compound; symmetry; theory; result
FePm2LiO6; R-3; r2SCAN+U shifted to the HSE06 gap; "no(589 nm) 2.74; refractive index nc at 589 nm 2.73"
NiPbSr3O6; R-3c; r2SCAN+U shifted to the HSE06 gap; "no(589 nm) 2.11; refractive index nc at 589 nm 2.29"
Cd3Cu2Cl8; C2/m; r2SCAN+rVV10 shifted to the HSE06 gap; "refractive index at 589 nm normal to the bc plane 1.90; index of refraction along b at a wavelength of 589 nm 1.95; refractive index nc at 589 nm 1.95"
Dy2LaRb3Te6; C2/m; r2SCAN+rVV10 shifted to the HSE06 gap; "refractive index at 589 nm normal to the ab plane 2.55; index of refraction along b at a wavelength of 589 nm 2.81; n (E ∥ a, λ = 589 nm) 2.82"
AuSb2Xe2F12; P-1; r2SCAN+rVV10 shifted to the HSE06 gap; "589 nm refractive index along an indicatrix axis inclined at 38° to b 1.60; index of refraction at 589 nm approximately perpendicular to the bc-plane 1.68; index of refraction at 589 nm for light polarized 35° from the c-axis 1.94"
In3Tl2Br5; C2/m; r2SCAN+rVV10 shifted to the HSE06 gap; "index of refraction along b at a wavelength of 589 nm 2.67; index of refraction at 589 nm for light polarized 14° from the c-axis 2.68; refractive index at 589 nm in a direction 44° from the a axis 2.68"
U2AgNa3Te6; C2/m; r2SCAN+rVV10 shifted to the HSE06 gap; "n (E ∥ a, λ = 589 nm) 1.89; index of refraction along b at a wavelength of 589 nm 2.89; refractive index at 589 nm normal to the ab plane 2.89"
Zn3AsAt3; Pm; r2SCAN shifted to the HSE06 gap+SOC; "index of refraction at 589 nm for light polarized 39° from the c-axis 2.87; index of refraction along b at a wavelength of 589 nm 2.88; refractive index at 589 nm in a direction 39° from the a axis 2.91"
HNO3; P21/c; r2SCAN+rVV10 shifted to the HSE06 gap; "refractive index at 589 nm normal to the bc plane 1.55; refractive index nc at 589 nm 1.63; index of refraction along b at a wavelength of 589 nm 1.72"
PdSmKO3; C2/m; r2SCAN shifted to the HSE06 gap; "index of refraction at 589 nm for light polarized 3° from the c-axis 2.02; index of refraction at 589 nm approximately perpendicular to the bc-plane 2.28; index of refraction along b at a wavelength of 589 nm 2.41"
HgLiSCl; R3m; r2SCAN+rVV10 shifted to the HSE06 gap; "no(589 nm) 2.58; refractive index nc at 589 nm 1.98"
MgMnInO4; P4122; r2SCAN+U shifted to the HSE06 gap; "no(589 nm) 2.04; refractive index nc at 589 nm 1.86"
Sr6Bi2Al12O27; R3; r2SCAN shifted to the HSE06 gap+SOC; "no(589 nm) 1.78; refractive index nc at 589 nm 1.79"
Tc3Se4Cl; P-1; r2SCAN+rVV10 shifted to the HSE06 gap; "index of refraction at 589 nm for light polarized 12° from the c-axis 3.84; 589 nm refractive index along an indicatrix axis inclined at 24° to b 4.22; index of refraction at 589 nm approximately perpendicular to the bc-plane 4.39"
C9H12ClN; P-1; r2SCAN+rVV10 shifted to the HSE06 gap; "589 nm refractive index along an indicatrix axis inclined at 22° to b 1.57; index of refraction at 589 nm for light polarized 7° from the c-axis 1.79; refractive index at 589 nm in a direction 46° from the a axis 1.89"
C12H32CuLi2O18; P1; r2SCAN+rVV10 shifted to the HSE06 gap; "index of refraction at 589 nm for light polarized 34° from the c-axis 1.53; refractive index at 589 nm in a direction 38° from the a axis 1.55; principal refractive index at 589 nm approximately along b* 1.58"
alpha-OsP4; P21/c; r2SCAN shifted to the HSE06 gap; "index of refraction at 589 nm for light polarized 23° from the c-axis 4.06; refractive index at 589 nm in a direction 32° from the a axis 4.25; index of refraction along b at a wavelength of 589 nm 4.36"
RaGeF6; R-3; r2SCAN shifted to the HSE06 gap; "no(589 nm) 1.50; refractive index nc at 589 nm 1.52"
BiMg2Rb2Sb; P4mm; r2SCAN shifted to the HSE06 gap+SOC; "no(589 nm) 3.59; refractive index nc at 589 nm 3.36"
TcZnF6; R-3; r2SCAN shifted to the HSE06 gap; "no(589 nm) 1.63; refractive index nc at 589 nm 1.64"
NpCe2Li3Se6; C2/m; r2SCAN shifted to the HSE06 gap; "refractive index at 589 nm normal to the ab plane 2.44; refractive index at 589 nm in a direction 30° from the a axis 2.70; 589 nm refractive index along an indicatrix axis inclined at 30° to b 2.78"
YCa2SbO6; Pc; r2SCAN shifted to the HSE06 gap; "n (λ = 589 nm, E nearly ⊥ ab) 1.88; index of refraction along b at a wavelength of 589 nm 1.91; refractive index at 589 nm in a direction 7° from the a axis 1.91"
PrYCu2O4; P-3m1; r2SCAN shifted to the HSE06 gap; "no(589 nm) 2.20; refractive index nc at 589 nm 2.03"
PuCaO4; R-3m; r2SCAN shifted to the HSE06 gap; "no(589 nm) 3.02; refractive index nc at 589 nm 2.60"
MnF3; Pbam; r2SCAN+U shifted to the HSE06 gap; "n (E ∥ a, λ = 589 nm) 1.89; index of refraction along b at a wavelength of 589 nm 1.82; refractive index nc at 589 nm 1.77"
Rb2KAg3Bi2; R-3m; r2SCAN shifted to the HSE06 gap+SOC; "no(589 nm) 4.20; refractive index nc at 589 nm 4.90"
CrAlInF6; C2; r2SCAN+U shifted to the HSE06 gap; "n (λ = 589 nm, E nearly ⊥ ab) 1.55; refractive index at 589 nm in a direction 9° from the a axis 1.57; index of refraction along b at a wavelength of 589 nm 1.57"
AlGaTeS; P3m1; r2SCAN+rVV10 shifted to the HSE06 gap; "no(589 nm) 3.00; refractive index nc at 589 nm 2.91"
Na2Si3O7; P21/c; r2SCAN shifted to the HSE06 gap; "refractive index at 589 nm in a direction 42° from the a axis 1.50; index of refraction along b at a wavelength of 589 nm 1.51; index of refraction at 589 nm for light polarized 11° from the c-axis 1.52"
Ba2Ca2BiSbO; I4mm; r2SCAN+rVV10 shifted to the HSE06 gap; "no(589 nm) 3.17; refractive index nc at 589 nm 3.29"
Ca4CmO(BO3)3; Cm; r2SCAN shifted to the HSE06 gap; "index of refraction at 589 nm for light polarized 22° from the c-axis 1.73; index of refraction along b at a wavelength of 589 nm 1.74; refractive index at 589 nm in a direction 33° from the a axis 1.76"
Mg3Cr4P6O24; P-1; r2SCAN+U shifted to the HSE06 gap; "refractive index at 589 nm in a direction 49° from the a axis 1.75; 589 nm refractive index along an indicatrix axis inclined at 14° to b 1.78; index of refraction at 589 nm for light polarized 30° from the c-axis 1.79"